First-principles data

- Th2Rh6B (space group Fm-3m): DFT (r2SCAN) saturation magnetisation μ_0M_s 0.079 T, spin polarization of the density of states at the Fermi level 0.0 %
- Ca5Pt4Ag (space group P4/mmm): DFT (r2SCAN) DOS at EF with SOC 0.19 per eV per atom
- LaPd10Cu2 (space group Fmmm): DFT (r2SCAN) average La Bader charge 1.71 e, average Pd Bader charge -0.20 e, average Cu Bader charge 0.16 e
- RhPtGa3 (space group Immm): DFT (r2SCAN) reflectivity for light of wavelength 450 nm 51 %, reflectivity for light of wavelength 550 nm 56 %, reflectivity for light of wavelength 633 nm 58 %, reflectivity for light of wavelength 650 nm 59 %